Ag2MgGeS4 [I-4], Sb on Ge's site, in the growth that favours it most | r2SCAN with HSE06 band edges | formation energy (E_F = E_g/2) 0.98 eV
rock-salt MgS, O-on-S substitution (O(S)), in the growth that favours it most | r2SCAN with HSE06 band edges | formation energy (E_F = E_g/2) 1.46 eV